Simulation summary

compound, space group, case, method, remark, result
TiRuPdGa, I-4m2, on the lattice of ZrRuPdGa, DFT (LDA), -, density of states within about 0.2 eV of the Fermi level 0.369 states/eV per atom; mean Fermi velocity 5.057 10⁵ m/s
Sc4HfTiIn6, "I4/mmm, #139", (001) in-plane biaxial strain of +2.25%, hybrid DFT (HSE06), doubtful, volume 22 Å³ per atom